Calculated properties

r2SCAN run on amorphous indium gallium zinc oxide with an atomic ratio of In:Ga:Zn = 1:3:6, Zn atom (bonded to 4 O; 3.34 Å from the defect) at an O vacancy holding one H (charge +1; as H on metal; the missing O was bonded to 1 In, 2 Ga and 1 Zn; nearest metals Ga at 1.8 Å, Zn at 1.9 Å, In at 2.6 Å, Ga at 2.9 Å and Ga at 3.3 Å) (remark: such values missed their lab check; a learned potential made the glass; includes a lasting rearrangement of the glass) finished: ⁶⁷Zn quadrupolar coupling constant C_Q = 35.3 MHz, electric-field-gradient (EFG) asymmetry η = 0.30
PBE0-D3(BJ)//ωB97X-D3(BJ) run on dissociative electron capture by GeH2(SiH3) in the gas phase giving GeH2 + SiH3⁻ (remark: not checked against measurements) finished: minimum energy thermochemically required for the reaction at 0 K = 0.84 eV
harmonic transition-state theory on r2SCAN+rVV10//rev-vdW-DF2 run on reaction W((CH3)3CN)2(CH3NCH2)(N(CH3)2)* → W((CH3)3CN)2(N(CH3)2)* + CH3NCH2* on Si-terminated tetragonal WSi2(112) (remark: the same calculation in rev-vdW-DF2 missed its lab check on barriers; the barrier may be too low, as DFT didn't follow the whole path) finished: log10 of the forward rate constant in s⁻¹ at 200 °C = 7.8, log10 of the forward rate constant in s⁻¹ at 300 °C = 8.8, log10 of the forward rate constant in s⁻¹ at 400 °C = 9.5
ωB97M-V//ωB97X-D3(BJ) run on the reactant complex of the gas-phase reaction HfI4 + Si(NH2)4 → Hf(NH2)I3 + SiI(NH2)3, singlet; second reactant: a molecular model of an amino group; surface modeled: silicon nitride (remark: not checked against measurements) finished: ΔH(298 K) relative to separated reactants = -168.8 kJ/mol